Calculated properties

With r²SCAN, we obtain for Ca3IrIn3Ge2 (P31m) a lattice constant a of 7.334 Å and a lattice constant c of 4.398 Å. With r²SCAN, we obtain for Au on the Ru site (site 8 of 9) in trigonal Ru9Ir7 (P3m1) (x_Au = 11.1%) a lattice constant a of 2.722 Å, a lattice constant c of 35.08 Å, a mean distance from the doped site to its 12 nearest neighbours of 2.828 Å and a change in volume per atom of 1.861 %. Calculations on monoclinic Ba3LaS4 (P2/c) with r²SCAN yield a lattice constant a of 7.701 Å, a lattice constant b of 8.870 Å, a lattice constant c of 7.641 Å, a density of 4.585 g/cm³, a mean distance to the nearest neighbour of 3.041 Å and a β of the conventional cell of 109.5 °. Calculations on Co on the Ge site in hexagonal Y5Ge3 (P6_3/mcm) (x_Co = 8.33%) with r²SCAN yield a lattice constant a of 8.457 Å, a lattice constant c of 6.449 Å, a mean distance from the doped site to its 11 nearest neighbours of 3.158 Å and a change in volume per atom of -0.521 %. Calculations on an isolated sheet of ordered GeS0.5Te0.5 with PBEsol yield a lattice constant a of 3.962 Å, a lattice constant b of 4.220 Å, a mean distance to the nearest neighbour of 2.500 Å, a height between the outermost atoms of 2.694 Å and a mean distance from S to its 3 nearest neighbours of 2.482 Å. With r²SCAN, we obtain for Ag on the Hg site in trigonal HgZn2S2Se (P3m1) (site fraction 1/4) a lattice constant a of 3.960 Å, a lattice constant c of 9.890 Å, a mean distance from the doped site to its 4 nearest neighbours of 2.483 Å and a change in volume per atom of -1.248 %. Calculations on tetragonal Ba2MgAu3Zn4 (P-4m2) with r²SCAN yield a lattice constant a of 4.473 Å and a lattice constant c of 11.52 Å. With r²SCAN, we obtain for tetragonal Ti8MnCu3 (P4/mmm) a lattice constant a of 2.948 Å and a lattice constant c of 20.73 Å. With r²SCAN, we obtain for SrAu2ZnSn (I-4m2) a lattice constant a of 4.471 Å and a lattice constant c of 11.63 Å. With r²SCAN, we obtain for Zn substituting for Al in Cu2Al2S3Se (C2) (1 in 8) a lattice constant a of 11.92 Å, a lattice constant b of 5.360 Å, a lattice constant c of 5.372 Å, a mean distance from the doped site to its 4 nearest neighbours of 2.346 Å and a change in volume per atom of 0.254 %. Calculations on Ti8C4O3 (C2/m) with r²SCAN yield a lattice constant a of 8.569 Å, a lattice constant b of 8.603 Å and a lattice constant c of 6.043 Å. With r²SCAN+D3(BJ), we obtain for tetragonal Cu2VS4 (P-42m) a lattice constant a of 5.357 Å, a lattice constant c of 4.937 Å, a density of 3.589 g/cm³, a mean distance to the nearest neighbour of 2.194 Å and a mean spacing of the layers of 4.937 Å. With r²SCAN, we obtain for Br on the P site in triclinic Y6SbP2Se3 (P-1) (site fraction 1/6) a lattice constant a of 4.112 Å, a lattice constant b of 8.269 Å, a lattice constant c of 9.240 Å, a mean distance from the doped site to its 6 nearest neighbours of 3.076 Å and a change in volume per atom of 0.719 %. With r²SCAN, we obtain for Ti substituting for Zr in MnFeZrSi2 (I-4m2) (1 in 5) a lattice constant a of 3.672 Å, a lattice constant c of 10.55 Å, a mean distance from the doped site to its 16 nearest neighbours of 3.016 Å and a change in volume per atom of -1.278 %. With r²SCAN, we obtain for Hf substituting for Sc in C15 ScIr2 (Fd-3m) (1 in 8) a lattice constant a of 7.370 Å, a mean distance from the doped site to its 16 nearest neighbours of 3.082 Å and a change in volume per atom of -0.102 %. Calculations on Sb on the P site (site 3 of 5) in monoclinic GaAl5P5As (Pm) (site fraction 1/10) with r²SCAN yield a lattice constant a of 6.814 Å, a lattice constant b of 3.935 Å, a lattice constant c of 9.643 Å, a mean distance from the doped site to its 4 nearest neighbours of 2.565 Å and a change in volume per atom of 3.186 %.